First-principles data

We ran GGA-PBEsol on the (110) face of zinc-blende BiIn (film thickness 7.1 Å) and found that its mean distance to the nearest neighbour is 2.904 Å, its distance between the film's outermost nuclei is 5.313 Å and its shortest distance between two atoms is 2.902 Å.
We ran GGA-PBE on the (10-10) face of Al3As2Ga3PSb3 [#157] (film thickness 12.5 Å) and found that its mean distance to the nearest neighbour is 2.493 Å, its distance between the film's outermost nuclei is 11.39 Å and its shortest distance between two atoms is 2.394 Å.
We ran rev-vdW-DF2 on a freestanding sheet of ordered GeSe0.5Te0.5 [#11] (2-layer slab) and found that its mean distance to the nearest neighbour is 2.687 Å.
We ran GGA-PBEsol on the (010) face of AlGa2N3 [#44] (film thickness 9.5 Å) and found that its mean distance to the nearest neighbour is 1.882 Å, its distance between the film's outermost nuclei is 7.840 Å and its shortest distance between two atoms is 1.838 Å.
We ran GGA-PBE on the (10-10) face of ordered Mg0.5Zn0.5Se [#186] (film thickness 7.2 Å) and found that its mean distance to the nearest neighbour is 2.438 Å, its distance between the film's outermost nuclei is 6.612 Å and its shortest distance between two atoms is 2.411 Å.
We ran GGA-PBEsol on the (10-10) face of CrFe2 [#164] (film thickness 10.3 Å) and found that its mean distance to the nearest neighbour is 2.361 Å, its distance between the film's outermost nuclei is 8.964 Å and its shortest distance between two atoms is 2.319 Å.
When the (100) face of ordered W0.5Mo0.5Si2 [#12] (film thickness 11.7 Å) is calculated with GGA-PBEsol, the mean distance to the nearest neighbour is 2.550 Å, the distance between the film's outermost nuclei is 10.24 Å and the shortest distance between two atoms is 2.512 Å.
When the (001) face of BFe [#63] (film thickness 4.4 Å) is calculated with GGA-PBEsol, the mean distance to the nearest neighbour is 1.929 Å, the distance between the film's outermost nuclei is 2.890 Å and the shortest distance between two atoms is 1.802 Å.